Simulation summary

## Sc₃TiPt₁₂ [P4/mmm, #123]
r2SCAN meta-GGA results
interband ε2 (3 eV): 31
interband ε2 (5 eV): 8.4

## W₅NiIr₄ [P4/mmm, #123]
r2SCAN meta-GGA results
interband ε2 (0.5 eV): 51
interband ε2 (0.75 eV): 42
interband ε2 (1 eV): 33
interband ε2 (1.25 eV): 32
interband ε2 (1.5 eV): 29
interband ε2 (2 eV): 29

## TmRu2 [P63/mmc]
r2SCAN meta-GGA results
interband ε2 (0.5 eV): 67
interband ε2 (0.75 eV): 63
interband ε2 (1 eV): 49
interband ε2 (1.25 eV): 43
interband ε2 (1.5 eV): 43
interband ε2 (2 eV): 35

## V₁₁CrB₈ [P2/m, #10]
r2SCAN meta-GGA results
interband ε2 (0.5 eV): 62
interband ε2 (0.75 eV): 57
interband ε2 (1 eV): 47
interband ε2 (1.25 eV): 34
interband ε2 (1.5 eV): 28
interband ε2 (2 eV): 24

## Zr₄GaN₂ [Cmcm, #63]
r2SCAN meta-GGA results
interband ε2 (3 eV): 12
interband ε2 (5 eV): 7.6

## Cu₆Au₈Ga [R-3, #148]
r2SCAN meta-GGA results
interband ε2 (3 eV): 7.4
interband ε2 (5 eV): 4.5

## BiPtGaO₆ [P-31c, #163]
r2SCAN meta-GGA results
interband ε2 (3 eV): 4.2
interband ε2 (5 eV): 5.8

## CaRuSi [P4/nmm, #129]
r2SCAN meta-GGA results
interband ε2 (0.5 eV): 2.2
interband ε2 (0.75 eV): 13
interband ε2 (1 eV): 42
interband ε2 (1.25 eV): 26
interband ε2 (1.5 eV): 17
interband ε2 (2 eV): 12

## Zr₄IrGa [I422, #97]
r2SCAN meta-GGA results
interband ε2 (3 eV): 14
interband ε2 (5 eV): 9.7

## Y₄Pd₃Ga₁₆ [P4/mmm, #123]
r2SCAN meta-GGA results
interband ε2 (3 eV): 19
interband ε2 (5 eV): 8.5

## Rh5In7 [I4mm]
r2SCAN meta-GGA results
interband ε2 (3 eV): 9.2
interband ε2 (5 eV): 7.5

## Cu₅Au₅Zn₂ [C2/m, #12]
r2SCAN meta-GGA results
interband ε2 (0.5 eV): 105
interband ε2 (0.75 eV): 46
interband ε2 (1 eV): 23
interband ε2 (1.25 eV): 12
interband ε2 (1.5 eV): 7.1
interband ε2 (2 eV): 5.5

## SrPdZn₂ [R3m, #160]
r2SCAN meta-GGA results
interband ε2 (3 eV): 4.7
interband ε2 (5 eV): 3.6

## La₂MgAl₃ [R-3m, #166]
r2SCAN meta-GGA results
interband ε2 (0.5 eV): 55
interband ε2 (0.75 eV): 49
interband ε2 (1 eV): 52
interband ε2 (1.25 eV): 44
interband ε2 (1.5 eV): 28
interband ε2 (2 eV): 29

## CuMn₅S₈ [F-43m, #216]
r2SCAN meta-GGA results
interband ε2 (3 eV): 9.4
interband ε2 (5 eV): 5.3

## Sr₂CaPt₂ [P4/mbm, #127]
r2SCAN meta-GGA results
interband ε2 (3 eV): 7.8
interband ε2 (5 eV): 5.5